Calculated properties

Task: estimate the DFT-LDA result for Bi3 Fe4 Sb1 Ta4 in No. 215 (remark: doubtful: it includes the strain energy of another functional's geometry).
Answer: ΔE_mix vs. F-43m TaFeSb and F-43m TaFeBi 3.713 meV/atom